First-principles data

[DFT (r2SCAN)] W2Ge (P4/nmm): density ρ = 15.78 g/cc, formation energy ΔEcp relative to the most competing phases = 74 meV atom⁻¹, cohesive energy per atom = 6.53 eV atom⁻¹, DOS at EF = 0.20 per eV per atom
[DFT (r2SCAN)] MgPdWO6 (P312): density ρ = 6.81 g/cc, formation energy ΔEcp relative to the most competing phases = 107 meV atom⁻¹, cohesive energy per atom = 5.24 eV atom⁻¹
[DFT (r2SCAN)] ZrTi2N3 (P-3m1): density ρ = 6.13 g/cc, formation energy ΔEcp relative to the most competing phases = 54 meV atom⁻¹, cohesive energy per atom = 6.80 eV atom⁻¹, DOS at EF = 0.36 per eV per atom
[DFT (r2SCAN)] CoRuAs2 (Pmn21): density ρ = 8.95 g/cc, formation energy ΔEcp relative to the most competing phases = 87 meV atom⁻¹, cohesive energy per atom = 4.44 eV atom⁻¹, DOS at EF = 0.28 per eV per atom
[DFT (r2SCAN)] Li2Pd2Be (Pm): density ρ = 6.16 g/cc, formation energy ΔEcp relative to the most competing phases = 11 meV atom⁻¹, cohesive energy per atom = 3.47 eV atom⁻¹, DOS at EF = 0.23 per eV per atom
[DFT (r2SCAN)] Ti9C6Bi2 (C2/m): density ρ = 6.44 g/cc, formation energy ΔEcp relative to the most competing phases = 9 meV atom⁻¹, cohesive energy per atom = 6.26 eV atom⁻¹, DOS at EF = 0.43 per eV per atom
[DFT (r2SCAN)] actinium(III) oxide (Ac2O3) (P-3m1): density ρ = 9.09 g/cc, formation energy ΔEcp relative to the most competing phases = -464 meV atom⁻¹, cohesive energy per atom = 6.71 eV atom⁻¹ [experimental value: density 9.19 g/cm³ (hexagonal, 293 K)]
[DFT (r2SCAN)] RbLaZnTe3 (C2/m): density ρ = 4.93 g/cc, cohesive energy per atom = 3.51 eV atom⁻¹
[r²SCAN+rVV10] Si2O3Se (C2): density ρ = 2.98 g/cc, cohesive energy per atom = 5.80 eV atom⁻¹
[r²SCAN+rVV10] magnesium fluoride (MgF2) (I41/amd): density ρ = 2.91 g/cc, formation energy ΔEcp relative to the most competing phases = 49 meV atom⁻¹, cohesive energy per atom = 5.02 eV atom⁻¹ [experimental value: MgF2 (P42/mnm): cohesive energy 4.91 eV per atom (heats of formation); MgF2 (tetragonal, P42/mnm): density 3.177 g/cm³ (single crystal, 298 K)]
[DFT (r2SCAN)] CsTh2Te3 (P4/mmm): density ρ = 8.15 g/cc, formation energy ΔEcp relative to the most competing phases = 31 meV atom⁻¹, cohesive energy per atom = 4.57 eV atom⁻¹, DOS at EF = 0.36 per eV per atom
[DFT (r2SCAN)] Pt2Nb7N6 (R3m): density ρ = 10.42 g/cc, formation energy ΔEcp relative to the most competing phases = 84 meV atom⁻¹, cohesive energy per atom = 6.80 eV atom⁻¹, DOS at EF = 0.21 per eV per atom
[DFT (r2SCAN)] Mn2Co2Al (I4/mmm): density ρ = 6.90 g/cc, formation energy ΔEcp relative to the most competing phases = 54 meV atom⁻¹, cohesive energy per atom = 4.20 eV atom⁻¹, DOS at EF = 0.44 per eV per atom
[DFT (r2SCAN)] BaSrGeO4 (P212121): density ρ = 5.47 g/cc, formation energy ΔEcp relative to the most competing phases = -13 meV atom⁻¹, cohesive energy per atom = 5.47 eV atom⁻¹
[DFT (r2SCAN)] NiMo6Te8 (P-1): density ρ = 7.58 g/cc, formation energy ΔEcp relative to the most competing phases = 95 meV atom⁻¹, cohesive energy per atom = 3.96 eV atom⁻¹, DOS at EF = 0.39 per eV per atom
[r²SCAN+U+rVV10] brannerite-type CuV2O6 (C2/m): density ρ = 4.54 g/cc, formation energy ΔEcp relative to the most competing phases = -16 meV atom⁻¹
[r²SCAN+rVV10] magnesium carbonate (MgCO3) (Cmcm): density ρ = 2.96 g/cc, cohesive energy per atom = 5.82 eV atom⁻¹ [experimental value: MgCO3 (R-3c): cohesive energy 2725 kJ/mol, or 5.649 eV per atom (standard enthalpy of atomization); MgCO3 (calcite type, R-3c): density 3.009 g/cm³ (298 K, X-ray density)]
[DFT (r2SCAN)] Ca3ErSc7ThO16 (P21): density ρ = 5.31 g/cc, formation energy ΔEcp relative to the most competing phases = 81 meV atom⁻¹, DOS at EF = 0.19 per eV per atom
[DFT (r2SCAN)] Ag5CuV2O8 (P1): density ρ = 6.19 g/cc, formation energy ΔEcp relative to the most competing phases = 21 meV atom⁻¹, cohesive energy per atom = 4.43 eV atom⁻¹
[DFT-PBEsol] BaZnAl4Si2 (P4/mmm): density ρ = 3.79 g/cc, formation energy ΔEcp relative to the most competing phases = 40 meV atom⁻¹, DOS at EF = 0.25 per eV per atom
[DFT (r2SCAN)] Hf12Ta5WSi12 (P4/m), no spin: density ρ = 11.62 g/cc, cohesive energy per atom = 6.83 eV atom⁻¹, DOS at EF = 0.301 per eV per atom
[DFT (r2SCAN)] ZrNbN2 (P4/nmm): density ρ = 7.71 g/cc, formation energy ΔEcp relative to the most competing phases = 126 meV atom⁻¹, cohesive energy per atom = 6.94 eV atom⁻¹, DOS at EF = 0.37 per eV per atom
[r²SCAN+rVV10] Ir2SbAsS2 (R3): density ρ = 10.27 g/cc, formation energy ΔEcp relative to the most competing phases = 31 meV atom⁻¹, cohesive energy per atom = 5.13 eV atom⁻¹
[r²SCAN+U] orthorhombic yttrium orthoferrite: density ρ = 5.67 g/cc, formation energy ΔEcp relative to the most competing phases = -12 meV atom⁻¹ [experimental value: density 5.667 g/cm³ (perovskite, from unit-cell volume)]